DFT results

Ru(0001) (clean surface), surface Ru atom (bonded to 9 Ru, and to C and Ru of the adsorbate; 0.1 Å above the adsorbate-free surface's top heavy atom; one of 2 alike) beside intact adsorbed (2,4-dimethylpentadienyl)(ethylcyclopentadienyl)ruthenium, at a coverage of 0.99/nm² by RPBE ΔSCF on r2SCAN+rVV10 geometries (remark: its lab check passed, but had no case like this; partly dissociated, with a bond stretched by over 18%) => binding energy of the Ru 3d5/2 photoemission line (zero at the Fermi level, calibrated using one measured line) 279.80 eV, Ru 3d5/2 core-level shift with respect to the substrate line -0.19 eV